Simulation summary

At the r²SCAN+rVV10 level, MoMn2B4 in Immm shows a density of states within about 0.4 eV of the Fermi level of 0.334 states/eV per atom, a spin polarisation near the Fermi level of -16.65 % and a largest spin moment on one atom of 2.279 μB.

At the r²SCAN+SOC level, neutral B at an interstitial site (B(i)) in Zr3Pt2PdZn3 in P31m (periodic cell with 27 atoms) shows a density of states within about 0.4 eV of the Fermi level of 0.533 states/eV per atom.

At the DFT (LDA) level, ZnPbAsSb in I212121 shows a density of states within about 0.4 eV of the Fermi level of 0.173 states/eV per atom.

According to hybrid DFT (HSE06), Ca2Zn7Ga in P-4m2 has a density of states within about 0.4 eV of the Fermi level of 0.384 states/eV per atom.

According to hybrid DFT (HSE06), neutral Cu on the Ni site (CuNi) in NiAg2Cu4 in I4mm (periodic cell with 35 atoms) has a density of states within about 0.4 eV of the Fermi level of 0.243 states/eV per atom.

At the hybrid DFT (HSE06) level, Ti2ZnO in P21/m shows a density of states within about 0.4 eV of the Fermi level of 0.463 states/eV per atom.

At the HSEsol level, a neutral V vacancy (6-fold site) in Ti2V11 in R-3m (52-atom cell) shows a density of states within about 0.4 eV of the Fermi level of 0.888 states/eV per atom.

According to DFT (r2SCAN), Hg substituting for Zn (HgZn) (site 2 of 2) in BaPdZn2 in R3m (1 out of 16) has a density of states within about 0.4 eV of the Fermi level of 0.507 states/eV per atom.